Computed values

With HSE06 ΔSCF on r²SCAN geometries, we obtain for a carbon-site vacancy complexed with substitutional chlorine on the carbon site in 4H-CSi (4H polytype, charge +3, on the C site with 4 Si at 1.89 Å and the C site with 4 Si at 1.88 to 1.90 Å, atom: Cl with 4 Si at 2.24 to 2.61 Å, part of the defect) (remark: such values missed their lab check, which had only other elements) a Cl 2p core-level shift with respect to Cl_C in the +3 charge state of -0.37 eV.
With r²SCAN+rVV10, we obtain for a 3-atom In cluster on bare CoSi2(111), ending in a Si-Co-Si trilayer (lowest flat-lying form) a min. d(In–In), intracluster of 3.76 Å, a shortest distance to a surface Si atom of 2.89 Å, a net Bader charge of the cluster of 1.17 e, a net spin magnetization of the cluster by Hirshfeld partitioning of 0.0 μ_B and an E<sub>adh</sub>, frozen free-cluster reference (positive = bound) of 8.21 eV.
With DFT (r2SCAN), we obtain for an O atom (bonded to 3 Ga; 3.12 Å from the defect) at interstitial H (charge +1; as a hydroxyl; nearest metals Ga at 2.4 Å, In at 2.6 Å, In at 2.6 Å, In at 2.7 Å and In at 2.9 Å) in amorphous InGaO_x (In/Ga = 1/1) (remark: such values missed their lab check; a learned potential made the glass) an electric quadrupole coupling constant C_Q of the O-17 nucleus of 5.03 MHz and a η<sub>Q</sub> of 0.53.
With r²SCAN + Landauer transport, we obtain for aluminum substituted for silicon at the (111) twin boundary in MnP-structured NiSi (solute concentration per unit boundary area: 0.88 nm⁻²) (remark: this method missed its lab check on pure metals' clean boundaries; the solute hardly binds there; the solute's site lies off the boundary plane; may not be converged) an impurity-induced excess boundary resistance (resistance × area) of -0.010 fΩ m², a RA of 1.55 fΩ m², an average electron reflection coefficient of 48.6 % and a Landauer conductance per unit area of 0.3144 ×10¹⁵ S/m².